DFT results

## Zr3Mn7Fe2 in R-3m, no. 166
r2SCAN results
mean Bader basin volume V_Bader of Zr: 15.6 Å^3
mean Bader basin volume V_Bader of Mn: 15.3 Å^3
mean Bader basin volume V_Bader of Fe: 14.8 Å^3

## Ba2AlSn2 in C2/m, no. 12
r2SCAN results
mean Bader basin volume V_Bader of Ba: 31.7 Å^3
mean Bader basin volume V_Bader of Al: 20.9 Å^3
mean Bader basin volume V_Bader of Sn: 48.2 Å^3

## TiIr2Al8 in Immm, no. 71
r2SCAN results
mean Bader basin volume V_Bader of Ti: 12.4 Å^3
mean Bader basin volume V_Bader of Ir: 36.9 Å^3
mean Bader basin volume V_Bader of Al: 10.3 Å^3

## La2AgBi4 in P-4m2, no. 115
r2SCAN+rVV10 results
mean Bader basin volume V_Bader of La: 24.1 Å^3
mean Bader basin volume V_Bader of Ag: 22.8 Å^3
mean Bader basin volume V_Bader of Bi: 36.2 Å^3